* CH3CHCHC adsorbed on Al-terminated γ-TiAl(110): optB88-vdW//rev-vdW-DF2 (remark: the same calculation in rev-vdW-DF2 missed its lab check) formation energy (against CH4(g) and H2(g)) 3.47 eV